DFT results

Compound & Symmetry & Functional & Energy of mixing from Ge2SiN4 and Ge2SnN4 in the Pm structure [meV/atom] \\
\hline
Ge4SnSiN8 & Pm & GGA-PBEsol & 26.97 \\